Calculated properties

Compound  Space group  Functional  Electronic specific heat coefficient γ calculated with r2SCAN [mJ/(mol K²)]
cubic Be4 Re1 Si1  No. 216  r²SCAN with the coupling to phonons  8.58